Calculated properties

formula; symmetry; method; result
barium protactinium plutonium arsenide (Ba3Pa2PuAs6); C2/m; r2SCAN+rVV10; "bulk resistivity times mean free path along the axis where the product is largest 58.0 ×10⁻¹⁶ Ω m²; current spin polarisation P 2 %"
Sc2BiN; P4/nmm; r²SCAN; bulk resistivity times mean free path along the axis where the product is largest 108 ×10⁻¹⁶ Ω m²
Pd-Zn-Al compound Pd8Zn2Al; C2/m; r²SCAN; bulk resistivity times mean free path along the axis where the product is largest 24.4 ×10⁻¹⁶ Ω m²
lanthanum phosphide (La4P3); R-3m; r2SCAN+rVV10; "bulk resistivity times mean free path along the axis where the product is largest 88.6 ×10⁻¹⁶ Ω m²; current spin polarisation P -19 %"
Rh-Zn compound Rh5Zn6; Immm; r²SCAN; bulk resistivity times mean free path along the axis where the product is largest 14.2 ×10⁻¹⁶ Ω m²
Ta-Rh-Ir-Al compound TaRhIrAl; I-4m2; r²SCAN; bulk resistivity times mean free path along the axis where the product is largest 49.0 ×10⁻¹⁶ Ω m²
Sc3Mg2Zn2; C2/m; r²SCAN; bulk resistivity times mean free path along the axis where the product is largest 20.2 ×10⁻¹⁶ Ω m²
V-Mo-Co-Pt compound VMoCoPt; Pmmm; r²SCAN; bulk resistivity times mean free path along the axis where the product is largest 13.1 ×10⁻¹⁶ Ω m²